| crystal | space group | case | theory | remark | result |
|---|---|---|---|---|---|
| TaN | #187 | WC prototype, tensile loading in the [21̄1̄0] direction at fixed hydrostatic pressure P = 4 GPa, other stresses relaxed, stress and strain referenced to equilibrium at P | DFT-r2SCAN | - | true stress at 1% elongation 5.93 GPa; true stress at 2.5% elongation 14.4 GPa; true stress at 5% elongation 27.4 GPa; true stress at 7.5% elongation 38.0 GPa; true stress at 10% elongation 47.0 GPa; true stress at 12.5% elongation 54.3 GPa |
| Ir(111) surface reaction between an adsorbed hfac ligand and N₂H₄* that produces H(hfac)* and NH₂NH* | - | Hhfac: hexafluoroacetylacetone (enol), hfac: hexafluoroacetylacetonate | harmonic transition-state theory on rev-vdW-DF2 | this method missed its lab check on barriers | log10 kb (s⁻¹ per site, unit coverages) at 300 °C 10.8 |
| gaseous MoMe2 | - | name: dimethylmolybdenum | binary-encounter-Bethe (BEB) theory on Hartree-Fock orbitals with an ωB97M-V threshold | not checked against measurements; Hartree-Fock's electronic state may differ from DFT's | peak electron-impact total ionization cross section (TICS) 12.1 Å²; electron ionization (EI) cross-section peak energy 68 eV |
| third transition state in the aqueous cleavage of the Si-Ge bond of Si(OSiH3)2(GeH3)-GeH3 (a cluster model of SiGe under its native oxide) by F⁻ | - | 3 further explicit waters, etchant at 1 mol/L, associative path; at this point: Si-O forms | B3LYP-D4/C-PCM | - | Si-Ge bond distance (bond to the leaving group) 4.751 Å; imag. freq. (abs. value) 89 1/cm; bond-forming Si–O distance 2.319 Å; entering group–reaction centre–leaving group angle 42 degrees |
| surface reaction Ti(CH₃)Cl₃* + AlCl₃* → Ti(CH₃)Cl₂* + AlCl₄* on the Al-terminated γ-TiAl(110) surface | - | - | rev-vdW-DF2 | this method missed its lab check; further bonds break past the saddle; the top lies below the separated reactants or products | E_act vs. separately adsorbed reactants 0.72 eV |
| beta-Si₃N₄ | #176 | Hᵢ-Oᵢ, in the q = +1 charge state | DFT-r2SCAN | - | QTAIM charge of a single N atom 2.8 Å away from the defect centre -2.30 e; QTAIM charge of a single Si atom 2.8 Å away from the defect centre 3.09 e; QTAIM charge of a single N atom 2.9 Å away from the defect centre -2.30 e; QTAIM charge of a single Si atom 2.9 Å away from the defect centre 3.08 e; QTAIM charge of a single Si atom 3.0 Å away from the defect centre 3.06 e; QTAIM charge of a single N atom 3.0 Å away from the defect centre -2.29 e |
| the transition state for diffusion of C into the Si-terminated NiSi2(111) surface | - | 2.0 C atoms/nm², between its most stable site on the surface and that up to 2.58 Å deep | rev-vdW-DF2 | - | perpendicular height of carbon measured from the outermost atoms of the clean surface 0.02 Å; shortest C–Si distance 1.82 Å; shortest C–Ni distance 1.98 Å; AIM atomic charge q_C -1.76 e |
| Sb adatom on a free-standing 1H-MoS₂ monolayer with a nearest-neighbour S divacancy in the top layer | - | - | r²SCAN+rVV10 | not checked against measurements | activation energy for passing through the sheet from above, starting from the landing site 6.34 eV; penetration barrier from below, relative to the landing site 3.72 eV |